{"compound": "zinc blende gallium phosphide", "space_group": "F-43m, no. 216", "system": "magnesium-cadmium pair (Mg_Ga–Cd_Ga), minimum-energy configuration at every charge state", "method": "DD-r2SCAN", "remark": "the pair may not be bound; not checked against measurements", "relaxation volume ΔV_rel of the -2 charge state, Fermi energy at the valence band edge [Å^3]": 16.7, "Ω_rel for q = -2 with EF at the conduction-band minimum [Å^3]": 22.4, "lowest (most negative or least positive) strain derivative of the formation energy among defect orientations, (001) biaxial tension, charge state -2, Fermi level at the valence band maximum [meV/%]": -115, "maximum dE_f/dε over defect orientations for biaxial tensile strain in the (001) plane, q = -2, EF at the VBM [meV/%]": -94, "dE_f/dε for uniaxial stress ∥ [110] (ε > 0 in tension, q = -2, EF = E_VBM, min. over orientations) [meV/%]": -57, "formation energy change per unit tensile strain under [110] uniaxial stress, highest value over orientations, q = -2, EF at the valence band maximum [meV/%]": -41}
{"compound": "amorphous Ta40W35Si25 with one W atom replaced by Be", "system": "mean value over the sites sampled", "method": "r²SCAN", "remark": "not checked against measurements; a learned potential made the glass; only 1 site gave a value; sites were chosen for an easy hop of the host's atom", "solute–vacancy binding energy for an adjacent W vacancy (positive = attraction) [eV]": 0.36, "vacancy exchange barrier with a neighboring W vacancy [eV]": 2.12, "excess activation energy of vacancy-mediated hopping over W's own (hop barrier difference less vacancy binding) [eV]": -1.01}
{"compound": "a-SiO2 with 4.1 OH/nm²", "system": "reaction O-H* + O-GeF3* → (O)2GeF2* + HF (later ligand exchange; following O-H* + GeF4 → O-GeF3* + HF; the grafted Ge is bonded to one O and one OH of the surface), surface supercell of 1.45 nm²", "method": "transition-state theory on r2SCAN+rVV10", "remark": "this method missed its lab check on barriers; one patch of a glass that a learned potential made", "log k (base 10, s⁻¹), 100 °C": 1.2, "log k (base 10, s⁻¹), 200 °C": 3.6, "log k (base 10, s⁻¹), 300 °C": 5.1, "log k (base 10, s⁻¹), 400 °C": 6.2}
{"compound": "heavily zinc-doped germanium (Fd-3m, 3.12% of sites substituted, 1.4×10²¹ cm⁻³)", "system": "periodic arrangement of neutral dopant atoms, undoped bulk r2SCAN cell dimensions, without spin-orbit coupling, E_CBM evaluated at L", "method": "r²SCAN", "remark": "not checked against measurements", "Fermi level penetration into the valence band (rigid bands of the pure host, same hole density) [eV]": 0.729, "rigid-band density of states at the Fermi level of the undoped host at the same hole concentration [per eV per cm³]": 6.9e+21}
{"compound": "a free-standing (010) film of 6 cation layers cut from non-polar orthorhombic (Pbcn) ZrO2", "system": "indexed on a 5.0 × 5.6 × 5.2 Å cell, with 1 H2O taken up on each face per 26 Å² cell", "method": "r2SCAN+rVV10", "remark": "not checked against measurements; the Pbcn crystal isn't quite a minimum; it may have no barrier to the lower form; only metastable", "avg. M–OH bond length (surface OH, bound to 2 cations) [angstrom]": 2.15, "average Bader charge on surface OH groups coordinated to 2 metal atoms [e]": -0.68}
{"compound": "cubic yttrium oxide", "system": "cobalt replacing yttrium (Co_Y), 6-fold O-coordinated Y site, mean distance 2.28 Å, total magnetic moment 3 μB for q = +1 and 4 μB for q = 0, metastable configuration for q = +1", "method": "HISS", "remark": "the same atoms are lower as another defect", "mass-weighted atomic displacement between the relaxed +1 and 0 charge states [amu^½ Å]": 2.82, "maximum ionic displacement between the +1 and 0 charge states [angstrom]": 0.33}
{"compound": "O-vacancy defect in a-In-Ga-Zn-O of metal composition In:Ga:Zn = 10:1:1 (atomic)", "system": "simulation cell of 177 atoms, sample ID 5, Fermi level at the conduction band bottom, energies vs. ½O2", "method": "HSE", "remark": "a learned potential made the glass; not checked against measurements", "ΔEf of the most stable configuration among the sites, q = +2 [eV]": 1.08}
{"compound": "substitutional Ga on the Al site near the interface of Al2O3 on Al0.25Ga0.75N(0001)", "system": "Al2O3/Al0.25Ga0.75N interface #1 (Ga-polar, (0001)), 4.8 Å on the amorphous Al2O3 side, bonded to 4 O", "method": "HSE", "remark": "one site in one model; shallow levels aren't counted", "stable charge state q for EF anywhere in the Al0.25Ga0.75N band gap [e]": 0.00}